DFT results

HSE06-D3(BJ) on r2SCAN+rVV10 geometries gives a bilayer of WSiGeN4 (N-Ge-N-W-N-Si-N from the bottom) on MoSi2N4 in AbBcBbA AcCbCcA stacking (sites lettered from the bottom, anions in capitals, strained to a common lattice) (remark: not checked against measurements) a change in electrostatic potential from the bottom vacuum to the top vacuum of 560.5 mV.
HSE06-D3(BJ) on r2SCAN+rVV10 geometries gives a bilayer of H-MoSTe (S-Mo-Te from the bottom) in AbA CaC stacking (sites lettered from the bottom, anions in capitals) (remark: not checked against measurements; rough, as the gap is nearly or fully closed) a change in electrostatic potential from the bottom vacuum to the top vacuum of 3016.3 mV.